formula & system & method & remark & lower limit of log10 of the uptake rate on oxidised TiN over that on SiO2 (150 °C) & upper limit of log10 of the uptake rate on oxidised TiN over that on SiO2 (150 °C) \\
\hline
TiN(111) bearing a full monolayer of O on the next N sites, one third of them capped with H, vs. amorphous SiO$_2$ at 4.1 OH/nm² & initial uptake of bis(acetylacetonato)dicarbonylruthenium with no inhibitor, precursor partial pressure 10 Pa & transition-state theory on rev-vdW-DF2//r2SCAN+rVV10 (no better than guessing on published processes) & this method missed its lab check on sticking probabilities; first steps on ideal surfaces, not a film's selectivity; one patch of a glass that a learned potential made; the limits are for a further step that takes 1 s or no time; the slab has a lower form; this approach missed its lab check on selectivity; uptake on SiO2 is rough; uptake on oxidised TiN is rough & -4.0 & 1.9 \\